Calculated properties

Crystal; Symmetry; Case; Functional; Remark; Result
hydroxylated monoclinic ZrO2(001) surface with a bridging OH density of 7.5 nm⁻²; -; "reaction O-H* + O-Hf(NEtMe)3* → (O)2Hf(NEtMe)2* + HNEtMe (later ligand exchange; following O-H* + Hf(NEtMe)4 → O-Hf(NEtMe)3* + HNEtMe; the grafted Hf is bonded to two O and one OH of the surface), 1.07 nm² cell"; r2SCAN+rVV10; -; "q_Bader of the reacting O atom at the TS -1.35 e; q_Bader of the reacting H atom at the TS 0.59 e; q_Bader of the reacting Hf atom at the TS 2.59 e; q_Bader of the reacting N atom at the TS -1.25 e"
orthorhombic BaCuSn2; Cmcm; r2SCAN structure, axes c < a < b; r2SCAN; -; areal ballistic conductance for transport normal to the (111) plane 0.415 ×10¹⁵ S/m²
Ru (0001), bare; -; "HfCl4 adsorbed on a full inhibitor layer of bis(dimethylamino)dimethylsilane (bound by SiMe2(NMe2)2 → SiC6H17N2* + ½ H2; 1.9 per nm²), less one molecule per cell,, 1.57 nm² cell"; optB88-vdW//r2SCAN+rVV10; not checked against measurements; energy change on adsorption of the intact molecule (negative if bound) -2.71 eV
AlMe2Cl adsorbed on β-Si3N4(0001) with 6.0 F and 6.0 NH per nm²; -; coverage 0.67 per nm², intact; RPBE-D3//r2SCAN+rVV10; "not checked against measurements; counts from the monomer, though the vapour can be largely dimers"; adsorption energy (negative if bound) -0.72 eV
tetragonal PTO; P4mm; Zr-for-Pb substitution; DD-RSH-CAM; a further charge may be stable; "most positive thermodynamically stable charge state 2 e; minimum stable charge state 0.00 e"
P21/c-HfO2; -; clamped to the polar phase's (001) plane at +3% biaxial strain, in its own lowest orientation; LDA; not checked against measurements; energy difference from the polar Pca2_1 film, E − E_film(Pca2_1) -121.0 meV per formula unit
bare amorphous Al2O3; -; reaction HfCl4 → HfCl3* + Cl* (dissociative adsorption), 1.11 nm² cell; HSE06-D3(BJ)//r2SCAN+rVV10; "r2SCAN+rVV10 missed its lab check on barriers; one patch of a glass that a learned potential made"; "energy barrier relative to the adsorbed reactants 0.11 eV; energy of the transition state with respect to the infinitely separated reactants -3.14 eV; activation energy of the backward reaction 0.30 eV"
an O vacancy with added N near the interface of amorphous HfO2 on amorphous InGa3Zn2O8; -; 0.1 Å into the amorphous HfO2 from interface 2; HISS; "one site in one model; a metastable level in HSE06; includes a wider rearrangement of the stack; its depth differs with its charge; the same calculation in HSE06 missed its lab check"; thermodynamic transition level ε(+4/+3) relative to the valence band maximum of amorphous InGa3Zn2O8 2.61 eV
low quartz (silicon dioxide); -; H at an interstitial site neighboring a native O interstitial, in its lowest form at each charge; HSE06; not checked against measurements; "formation energy change ΔE_form at the VBM for defect charge -1 and a -1.5% hydrostatic change in cell volume 66 meV; formation energy change ΔE_form at the VBM for defect charge -1 and a +1.5% hydrostatic change in cell volume -62 meV; formation enthalpy change of the defect in charge state -1 with -2% equibiaxial strain in the (001) plane, Fermi energy at the valence-band edge 160 meV; formation enthalpy change of the defect in charge state -1 with +2% equibiaxial strain in the (001) plane, Fermi energy at the valence-band edge -126 meV; strain-induced shift in formation energy for the lowest-energy defect orientation, uniaxial stress along [100], -1% strain, q = -1, EF = E_VBM 8 meV; strain-induced shift in formation energy for the lowest-energy defect orientation, uniaxial stress along [100], +1% strain, q = -1, EF = E_VBM -60 meV"
the gas-phase dissociation MoF⁺ → Mo⁺ + F; -; -; ωB97M-V//ωB97X-D3(BJ); not checked against measurements; ΔE_diss(0 K) 3.91 eV
amorphous oxide with a metal composition of In:Ga:Zn = 1:1:2; -; O atom (bonded to 1 In and 2 Zn at 1.88 to 2.06 Å), defect-free, quenched sample 3; r2SCAN with semicore states; "such values missed their lab check; a learned potential made the glass"; ¹⁷O quadrupole coupling C_Q (eQV_zz/h) 3.95 MHz
gaseous Zr(allyl)(NMe2)3; -; -; PBE0-D3(BJ); -; "shortest center-to-ligand Zr-C distance 2.448 Å; longest Zr-C bond length, centre to ligand 2.528 Å; shortest center-to-ligand Zr-N distance 2.045 Å; longest Zr-N bond length, centre to ligand 2.061 Å; central Zr atomic charge from intrinsic atomic orbitals 1.34 e; q(Zr) of the central atom from Bader analysis 2.31 e"
single Mo atom on suspended h-BN monolayer with a tetravacancy centred on one N whose 6 edge atoms are substituted by O; -; where it lands, in a periodic sheet of 68 atoms; HSE06+rVV10 on r2SCAN+rVV10 geometries; -; "highest occupied level relative to vacuum on the atom side -3.64 eV; ε_LUMO relative to E_vac on the atom's side -1.57 eV"
4H-silicon carbide; -; O-for-C substitution neighboring a missing Si atom, on the hexagonal site of C and the quasi-cubic site of Si, net spin 1 μB at charge +1 and 2 μB at charge 0; HSE06 + one-dimensional multiphonon theory; "may be a broken-symmetry spin state; other routes probably dominate; such values missed their lab check badly, and real capture can be far faster"; "hole capture cross-section σp at 300 K via direct multiphonon emission, defect charge q = 0 before capture 1.2e-19 cm²; hole capture cross-section σp at 150 K via direct multiphonon emission, defect charge q = 0 before capture 1.1e-19 cm²; hole capture cross-section σp at 450 K via direct multiphonon emission, defect charge q = 0 before capture 1.9e-19 cm²; nonradiative hole capture coefficient at 300 K, direct multiphonon emission, for a centre initially in charge state 0 1.1e-12 cm³/s; thermal activation energy of σp near 300 K, hole capture by the defect in charge state 0 0.02 eV"
oxidative addition Ir(CH2CHCH2)(CO)3(g) + Si2H6(g) → Ir(CH2CHCH2)(SiH3)2(CO)3(g); -; -; transition-state theory with Eckart tunneling on ωB97M-V//ωB97X-D3(BJ); "this method missed its lab check on rates; part of the path wasn't followed, so the barrier may be higher; may be far slower at low pressure"; "log10(k∞/cm³ molecule⁻¹ s⁻¹) at 100 °C -24.4; log10(k∞/cm³ molecule⁻¹ s⁻¹) at 200 °C -22.3; log10(k∞/cm³ molecule⁻¹ s⁻¹) at 300 °C -20.9; log10(k∞/cm³ molecule⁻¹ s⁻¹) at 400 °C -19.9"
Si-N bond-breaking reaction in wet etching of silicon nitride (modeled as a SiF3-N(SiH3)2 cluster) by aqueous OH⁻ with N(CH3)4⁺; -; 3 further explicit waters, etchant at 1 mol/L, its parts already together, associative path; ωB97M-V/SMD//B3LYP-D4; "this method missed its lab check; no saddle was found, so a constrained structure stands in for it"; ΔE_elec of TS1 (Si–O formation, H transfer) vs. separated reactants -27.5 kJ mol⁻¹
fcc Rh(111) junction with an O areal density of 14.2 × 10¹⁸ m⁻² between the two Rh leads; -; listed from the bottom up, close-packed rows parallel, the two leads twinned; r2SCAN; "an idealized interface; a lower structure may exist"; electrons lost per unit area by the O (Bader analysis, negative if gained) -11.7 e/nm²
wurtzite Ga0.75Sc0.25N with 33.3% Al on the cation sublattice; -; stress-free, one quasi-random Ga20Al16Sc12N48 cell, uniform polarization reversal through the layered hexagonal structure; LDA; -; spontaneous polarisation along c, taken as half the switched charge 121.5 μC/cm²
near-interfacial V_O defect containing 2 added H atoms, a-Al2O3 on a-In3GaZn2O8; -; 5.2 Å into the amorphous Al2O3 from interface 1; HSE06; one site in one model; net spin magnetic moment in charge state 0 0.00 μB
conversion of H2O2 and SiH(OH)2(GeH3) to H2O and SiH(OH)2(OGeH3) in an aqueous medium; -; undissociated molecules at 1 mol/L in pure water, no explicit solvent; ωB97M-V/C-PCM//B3LYP-D4; checked against only a few measurements; ΔG at 25 °C -472.3 kJ mol⁻¹
gas-phase dissociation SiPhCl3 → SiCl3 + Ph; -; -; PBE0-D3(BJ)//ωB97X-D3(BJ); not checked against measurements; BDE(0 K) 4.21 eV
reaction Ni(CH3CH(CH2)CH3)Cl* → Ni(CH3C(CH2)CH3)Cl* + H* on Al/Ni-terminated NiAl(110); -; -; RPBE//rev-vdW-DF2; this method puts whole depositions too far uphill; ΔrE for separately adsorbed species -0.33 eV
low-density non-crystalline InGaZnO4 (mass density 5.24 g/cm³); -; "Zn atom (neighbours O at 1.90, 1.95 and 2.06 Å; H at 1.64 Å; nearest metal Zn at 2.82 Å; 1.64 Å from the defect) at an O vacancy holding one H (charge 0; as H on metal; the missing O was bonded to 1 Ga and 2 Zn; nearest metals Ga at 1.8 Å, Zn at 1.9 Å, Zn at 2.1 Å, Zn at 2.8 Å and Zn at 3.8 Å)"; r2SCAN; "a learned potential made the glass; it may ionize in a larger cell; this form is never the stable one in HSE06"; "s-projected atomic spin population (PAW sphere) 0.008 electrons; p contribution to the atom's net spin in its projector augmented-wave (PAW) sphere 0.011 electrons; net spin of d character in the atom's projector augmented-wave sphere 0.008 electrons"
amorphous oxide with a metal composition of In:Ga:Zn = 1:2:1; -; hydroxyl's O at an O vacancy holding two H (charge +2); HSE06 ΔSCF on r2SCAN geometries; "a learned potential made the glass; some sites include a lasting rearrangement of the glass"; O 1s ΔBE spread (1σ over 4 sites) 0.52 eV